Calculations on a Cl atom (bonded to Si of the surface) of reacted HCl (split into Cl (on Si) and H (on C)) on unterminated 4H-SiC(11-20) surface (coverage = 0.93/nm2) with r2SCAN on r2SCAN+rVV10 geometries (remark: other products may be lower) yield a Bader effective charge of chlorine in the ground state of -0.78 e, a Q_Bader of Cl (final state, incl. core-hole charge) of -0.01 e and a change in adsorbate Bader electron population from the ground state to the core-hole state (overestimates electron transfer) of 0.23. With r2SCAN on r2SCAN+rVV10 geometries, we obtain for a Cl atom (in Cl2Sb; bonded to Sb; accepting an H bond from O; one of 2 alike) of the adsorbed product of the step O-H* + SbCl3 → O-SbCl2* + HCl on α-Al2O3 (0001) (hydroxylated, bridging OH: 15.3 nm⁻²) (coverage = 0.73/nm2) (remark: the product may have lower forms; less sure, as electrons probably drifted into a level that the hole pulls down) a Q_Bader of Cl (final state, incl. core-hole charge) of 0.06 e and a change in adsorbate Bader electron population from the ground state to the core-hole state (overestimates electron transfer) of 0.20. With r2SCAN on r2SCAN+rVV10 geometries, we obtain for a Cl atom (bonded to Mo) of intact adsorbed MoCl5 on bare CoSi2(111), ending in a Si-Co-Si trilayer (coverage 0.91 per nm²) (remark: at best metastable, as a reacted form is lower; a charge-transfer final state, so the main line may lie higher) a Q_Bader of Cl (final state, incl. core-hole charge) of 0.01 e, an on-site spin magnetic moment μ_s of Cl (XPS final state, with core hole) of 0.03 μ_B and a change in adsorbate Bader electron population from the ground state to the core-hole state (overestimates electron transfer) of 0.84. With r2SCAN on r2SCAN+rVV10 geometries, we obtain for a Cl atom (bonded to Ge, and to Hf of the surface) of intact adsorbed GeCl4 on (-111)-oriented monoclinic HfO2 after surface hydroxylation (2.3 × 10¹⁴ terminal and 2.3 × 10¹⁴ bridging OH groups/cm²) (coverage = 0.76/nm2) (remark: at best metastable, as a reacted form is lower) a Bader effective charge of chlorine in the ground state of -0.60 e, a Q_Bader of Cl (final state, incl. core-hole charge) of 0.04 e and a change in adsorbate Bader electron population from the ground state to the core-hole state (overestimates electron transfer) of 0.23. Calculations on a Cl atom (bonded to Nb; one of 2 alike) of intact adsorbed NbCl5 on Ru(0001) with a quarter monolayer of atomic oxygen adsorbed at hcp hollows in a (2×2) arrangement (coverage = 0.99/nm2) with r2SCAN on r2SCAN+rVV10 geometries yield a Bader effective charge of chlorine in the ground state of -0.51 e, a Q_Bader of Cl (final state, incl. core-hole charge) of 0.02 e, a change in adsorbate Bader electron population from the ground state to the core-hole state (overestimates electron transfer) of 0.88 and a max–min spread in initial-state Cl 2p3/2 chemical shifts among like atoms of 0.09 eV. With r2SCAN on r2SCAN+rVV10 geometries, we obtain for a Cl atom (in C3H7Cl2Si; bonded to Si, and to Cu of the surface) of reacted Si(nPr)Cl3 (split into C3H7Cl2Si (on Cu and O) and Cl (on Cu)) on clean Cu2O(111) slab (coverage = 0.81/nm2) (remark: another termination may be more stable; the surface is metastable, as it has a lower form; includes a rearrangement of the slab; other products may be lower) a Bader effective charge of chlorine in the ground state of -0.70 e, a Q_Bader of Cl (final state, incl. core-hole charge) of -0.05 e and a change in adsorbate Bader electron population from the ground state to the core-hole state (overestimates electron transfer) of 0.26. With r2SCAN on r2SCAN+rVV10 geometries, we obtain for a Cl atom (bonded to Ta) of intact adsorbed TaCl5 on bare W(110) slab (coverage = 0.88/nm2) (remark: partly dissociated, with a bond stretched by over 18%; at best metastable, as a reacted form is lower) a Bader effective charge of chlorine in the ground state of -0.57 e. Calculations on a Cl atom (bonded to Si; accepting an H bond from O) of intact adsorbed Si(nPr)Cl3 on OH-terminated m-ZrO2(-111) (4.5 bridging OH nm⁻²) (coverage = 0.75/nm2) with r2SCAN on r2SCAN+rVV10 geometries (remark: partly dissociated, with a bond stretched by over 18%; at best metastable, as a reacted form is lower; a bond of the surface opens) yield a Bader effective charge of chlorine in the ground state of -0.76 e, a Q_Bader of Cl (final state, incl. core-hole charge) of -0.02 e and a change in adsorbate Bader electron population from the ground state to the core-hole state (overestimates electron transfer) of 0.17.